* (1̄11)-oriented monoclinic ZrO₂ after surface hydroxylation (4.5 × 10¹⁴ OH/cm² in bridging sites), O atom (in CH3O3S; bonded to S, and to Zr of the surface; one of 2 alike) of reacted MeSO3H (split into CH3O3S (on Zr) and H (on O)), adsorbed at a surface density of 0.75 × 10¹⁴ per cm²: PBEsol ΔSCF on r2SCAN+rVV10 geometries (remark: not checked against measurements; other products may be lower) core-level O 1s binding-energy shift (relative to O bonded to S in gaseous MeSO3H) -1.40 eV
* IGZO [P2/m, #10], oxygen divacancy, Ga and Zn ordered in rows, charge +2, on the O site with 1 Zn at 1.98 Å and 3 In at 2.15 to 2.17 Å, atom: O with 2 Ga at 1.89 to 1.93 Å and 2 Zn at 2.04 to 2.09 Å, 4.3 Å from the defect: HSE06 ΔSCF on r2SCAN geometries (remark: such values missed their lab check) core-level O 1s binding-energy shift (relative to the same site in the perfect crystal) 0.99 eV, core-level O 1s binding-energy shift (relative to the mean over O's sites in the perfect crystal) 1.27 eV
* a-GaZnO (Ga:Zn = 1:1), O atom (neighbours Ga at 1.85 Å (which has 4 O), Ga at 1.88 Å (4 O), Zn at 1.94 Å (4 O)), quenched, defect-free, sample ID 1: HSE06 ΔSCF on r2SCAN geometries (remark: not checked against measurements; a learned potential made the glass) core-level O 1s binding-energy shift (relative to its element's mean in the defect-free film) 0.22 eV
* baddeleyite-type hafnium oxide, Si dopant on a Hf site paired with an interstitial F atom, charge -1, atom: O with 1 Si at 1.60 Å and 2 Hf at 2.11 to 2.21 Å, 1.6 Å from the defect: r2SCAN ΔSCF (remark: such values missed their lab check) core-level O 1s binding-energy shift (relative to the same site in the perfect crystal) 1.37 eV, core-level O 1s binding-energy shift (relative to the mean over O's sites in the perfect crystal) 1.13 eV, initial-state part of the O 1s shift (relative to the same site in the perfect crystal) 0.72 eV, final-state (screening) part of the O 1s shift (relative to the same site in the perfect crystal) 0.65 eV
* alpha-alumina [R3̄c, #167], C dopant on an Al site paired with a Ge dopant on an Al site, charge +2, atom: O with 1 C at 1.30 Å and 1 Al at 2.02 Å, 1.3 Å from the defect: PBEsol ΔSCF on r2SCAN geometries (remark: such values missed their lab check) core-level O 1s binding-energy shift (relative to the perfect crystal) 3.00 eV
* amorphous In-Ga-Zn oxide (In:Ga:Zn = 1:3:2), O atom (neighbours Ga at 1.88 Å (which has 5 O), Ga at 2.10 Å (5 O), In at 2.27 Å (6 O), In at 2.36 Å (4 O); 1.99 Å from the defect) at an O vacancy holding one H (charge -1; as H on metal; the missing O was bonded to 1 In, 1 Ga and 2 Zn; nearest metals Ga at 1.5 Å, Zn at 1.9 Å, Zn at 2.6 Å, In at 2.7 Å and Ga at 3.6 Å): LAK ΔSCF on r2SCAN geometries (remark: not checked against measurements; a learned potential made the glass; it may ionize in a larger cell; metals trap two of the electrons, and in HSE06 such forms are almost never as stable as charge +1; without the cell's charged background, about 0.2 eV higher per unit of positive charge) core-level O 1s binding-energy shift (relative to its element's mean in the defect-free film) -1.19 eV
* SiO₂(101) (α-cristobalite, single SiOH: 4.9 nm⁻²), O atom (in C3H11HfO6Ti; bonded to Ti and Hf; accepting an H bond from O) of the adsorbed product of the step Hf-O-H* + Ti(OMe)4 → Hf-O-Ti(OMe)3* + MeOH (earlier: HfCl4 binds at O-H and loses Cl as HCl, then H2O replaces the grafted group's Cl with OH, releasing HCl (three times)), adsorbed at a surface density of 0.61 × 10¹⁴ per cm²: PBEsol ΔSCF on r2SCAN+rVV10 geometries (remark: not checked against measurements; the product may have lower forms) core-level O 1s binding-energy shift (relative to O bonded to C and Ti in gaseous Ti(OMe)4) -0.77 eV
* amorphous In-Zn oxide (In:Zn = 1:3), O atom (neighbours Zn at 1.96 Å (which has 4 O), Zn at 2.05 Å (4 O), In at 2.07 Å (5 O), Zn at 2.36 Å (5 O), Zn at 2.44 Å (5 O)), defect-free, quenched sample 2: r2SCAN ΔSCF (remark: not checked against measurements; a learned potential made the glass) core-level O 1s binding-energy shift (relative to its element's mean in the defect-free film) 0.06 eV
* monoclinic gallium oxide, F dopant on an O site paired with a missing O atom, charge +1, on the O site with 3 Ga at 1.84 to 1.94 Å, atom: O with 4 Ga at 1.89 to 2.06 Å, 2.6 Å from the defect: HSE06 ΔSCF on r2SCAN geometries (remark: such values missed their lab check) core-level O 1s binding-energy shift (relative to the same site in the perfect crystal) 0.58 eV, core-level O 1s binding-energy shift (relative to the mean over O's sites in the perfect crystal) 0.68 eV
* In-Ga-Zn oxide (amorphous, 1:1:2 metal atomic ratio), O atom (neighbours Ga at 1.82 Å (which has 4 O), Ga at 1.82 Å (4 O), In at 2.21 Å (6 O); 2.55 Å from the defect) at an O vacancy holding one H (charge +1; as H on metal; the missing O was bonded to 1 Ga and 2 Zn; nearest metals Zn at 1.7 Å, Zn at 1.8 Å, Ga at 2.6 Å, Zn at 3.1 Å and Ga at 3.2 Å): HSE06 ΔSCF on r2SCAN geometries (remark: not checked against measurements; a learned potential made the glass; without the cell's charged background, about 0.2 eV higher per unit of positive charge) core-level O 1s binding-energy shift (relative to its element's mean in the defect-free film) 0.26 eV
* amorphous SiO₂ capped with amorphous HfO₂, O atom (bonded to 3 Hf at 2.00 to 2.65 Å; 3.8 Å from the defect's centre; 4.2 Å into the amorphous HfO2 from the interface) at a regular Hf atom (as a self-trapping site) (charge -2; 2.0 Å into the amorphous HfO2 from the interface) in a stack: HSE06 ΔSCF (remark: atoms' shifts narrowly missed their lab check; one small model of the interface; includes a wider rearrangement of the stack) core-level O 1s binding-energy shift (relative to the same atom without the defect) -0.75 eV
* β-Si3N4(0001) with 6.0 F and 6.0 NH per nm², O atom (in C4H12HfO4; bonded to C and Hf; one of 2 alike) of reacted Hf(OMe)4 (turned into C4H12FHfO4 (with F from the slab, on Si)), coverage 0.67 per nm²: r2SCAN ΔSCF on r2SCAN+rVV10 geometries (remark: not checked against measurements; other products may be lower) core-level O 1s binding-energy shift (relative to O bonded to C and Hf in gaseous Hf(OMe)4) -0.69 eV, initial-state part of the O 1s shift (relative to O bonded to C and Hf in gaseous Hf(OMe)4) 0.09 eV, final-state (screening) part of the O 1s shift (relative to O bonded to C and Hf in gaseous Hf(OMe)4) -0.78 eV
* In-Ga-Zn oxide (amorphous, 10:1:1 metal atomic ratio), O atom (of a hydroxyl; neighbours In at 2.12 Å (which has 6 O), In at 2.20 Å (5 O); H at 0.968 Å; 0.97 Å from the defect) at an O vacancy holding two H (charge +2; as one H on metal and a hydroxyl; the missing O was bonded to 3 In; nearest metals In at 1.8 Å, In at 2.3 Å, In at 2.3 Å, In at 3.2 Å and In at 3.6 Å): r2SCAN ΔSCF (remark: a learned potential made the glass; without the cell's charged background, about 0.2 eV higher per unit of positive charge) core-level O 1s binding-energy shift (relative to its element's mean in the defect-free film) 1.70 eV
* amorphous InGaZn₄O₇ capped with amorphous HfO₂, O atom (bonded to 1 H at 0.97 Å, 1 Zn at 1.99 Å and 2 Hf at 2.23 to 2.75 Å; bonded to the added H; 0.1 Å into the amorphous InGaZn4O7 from the interface) at an O vacancy with added 2 H (charge +2; 0.1 Å into the amorphous InGaZn4O7 from the interface) in a stack: r2SCAN ΔSCF on HSE06 geometries (remark: atoms' shifts narrowly missed their lab check; one small model of the interface; includes a wider rearrangement of the stack) core-level O 1s binding-energy shift (relative to the same atom without the defect) 2.27 eV
* amorphous In-Ga-Zn oxide (In:Ga:Zn = 2:1:2), O atom (neighbours Zn at 1.87 Å (which has 4 O), Zn at 1.91 Å (4 O), In at 2.03 Å (5 O); 3.4 Å from the defect) at an O vacancy holding one H (charge -1; as H on metal; the missing O was bonded to 2 In and 2 Zn; nearest metals Zn at 2.0 Å, In at 2.1 Å, In at 2.3 Å, Zn at 2.4 Å and Ga at 2.7 Å): HSE06 ΔSCF on r2SCAN geometries (remark: not checked against measurements; a learned potential made the glass; it may ionize in a larger cell; metals trap two of the electrons, and in HSE06 such forms are almost never as stable as charge +1; without the cell's charged background, about 0.2 eV higher per unit of positive charge) core-level O 1s binding-energy shift (relative to its element's mean in the defect-free film) -0.63 eV
* Al(111) (clean surface), O atom (in CO; bonded to C) of the adsorbed product of the step Mo(CO)6 → Mo(CO)5* + CO*, adsorbed at a surface density of 0.91 × 10¹⁴ per cm²: RPBE ΔSCF on r2SCAN+rVV10 geometries (remark: not checked against measurements; the product may have lower forms) core-level O 1s binding-energy shift (relative to O bonded to C in gaseous hexacarbonylmolybdenum, after adding the adsorbate-free surface's work function) -3.02 eV